Calculated properties

Calculations on beta-InSe (P63/mmc) with r2SCAN+rVV10 yield a volume per atom of 29.6 Å3/atom.
With the RPA on the spins' coupling (on r2SCAN+U's orbitals), we obtain for 4H-MnO₃Sr (P6₃/mmc) an E_AFM − E_FM (RPA) of -104 meV per magnetic atom.
Calculations on a (211)-oriented surface of Heusler AlCo₂Nb with r2SCAN+rVV10 yield a surface energy of 3.23 J m⁻².
Calculations on layered Li₂O₇Ti₃ with DFT (r2SCAN) yield a heat of formation of -3.09 eV/atom.
Calculations on AsRuTi (Ima2) with the RPA on formation and cohesion (on r2SCAN's orbitals) (remark: from hcp Ti and grey As) yield a ΔE_f^RPA of -0.76 eV/atom.
Calculations on MgO₃Sn (Pm3̄m) with DFT (r2SCAN) yield a total magnetic moment per atom of 0.00 μB per atom.
With DFT (r2SCAN), we obtain for a (130)-oriented surface of Al₂InN₃ (Cmc2₁) a valence band maximum below the vacuum level of 5.37 eV.
With hybrid DFT (HSE06), we obtain for AlCNSi (Pmn2₁) a computed band-gap energy of 4.02 eV.
Calculations on the (111) surface of Fe6GeB2 (Immm) with DFT (r2SCAN) yield a work function φ of 4.81 eV.
With hybrid DFT (HSE06), we obtain for Mg₅SSe₄ (Immm) a computed min. direct gap of 2.69 eV and a computed band gap with SOC of 2.64 eV.
Calculations on MnS₄Y₂ (Cmc2₁) with hybrid DFT (HSE06) yield a computed band-gap energy of 2.10 eV.
With DFT (r2SCAN), we obtain for a (101̄0)-oriented surface of Li₈O₆Ti (P6₃cm) a surface energy of 0.78 J m⁻².
With DFT (r2SCAN), we obtain for LiBeH3 (C2) a shear modulus of 19 GPa and an elastic modulus of 45 GPa.
Calculations on HfNiZr₂ (Cmcm) with DFT (r2SCAN) yield a volume per atom of 19.6 Å3/atom.
Calculations on Al₂CS (I4̄2d) with DFT (r2SCAN) yield a total magnetic moment per atom of 0.00 μB per atom.
With DFT (r2SCAN), we obtain for a (110)-oriented surface of CoFe (Fd3̄m) a surface energy of 2.55 J m⁻².